Computed values

substitutional W on the Al site of the Σ9(221)[1-10] symmetric tilt grain boundary in CsCl-type NiAl, 4.06 solute atoms/nm² / LAK + Landauer transport (remark: the same calculation in r2SCAN missed its lab check on pure metals' clean boundaries; a lower structure may exist; may not be converged) / change in specific resistance relative to the clean grain boundary 0.4 fΩ m² / specific resistance 1.58 fΩ m² / mean electron reflectance 62.5 % / areal Landauer conductance 0.3961 ×10¹⁵ S/m²
C at the [1-10] Σ19 (331) symmetric tilt GB in fcc Cu, interstitial solute, 3.59×10¹⁴ atoms/cm² / LAK + Landauer transport (remark: the same calculation in r2SCAN missed its lab check on pure metals' clean boundaries; may not be converged) / change in specific resistance relative to the clean grain boundary 0.153 fΩ m² / specific resistance 0.417 fΩ m² / mean electron reflectance 32.5 % / areal Landauer conductance 0.7800 ×10¹⁵ S/m²
Mo at the Σ5 CSL twist boundary on the (001) plane of fcc Rh, sitting substitutionally on Rh positions, solute excess counted as 2.77 solute atoms per nm² / r2SCAN + Landauer transport (remark: this method missed its lab check on pure metals' clean boundaries; the solute changed the boundary's structure; may not be converged) / change in specific resistance relative to the clean grain boundary 0.086 fΩ m² / specific resistance 0.484 fΩ m² / mean electron reflectance 53.5 % / areal Landauer conductance 1.106 ×10¹⁵ S/m²
substitutional Ta on the Cu sublattice at the (211) twin boundary of θ-CuAl2, 1.36 solute atoms/nm² / PBEsol + Landauer transport (remark: the same calculation in r2SCAN missed its lab check on pure metals' clean boundaries; may include another fault beside the boundary; a lower, rearranged form isn't counted; may not be converged) / change in specific resistance relative to the clean grain boundary 0.17 fΩ m² / specific resistance 1.04 fΩ m² / mean electron reflectance 50.6 % / areal Landauer conductance 0.4877 ×10¹⁵ S/m²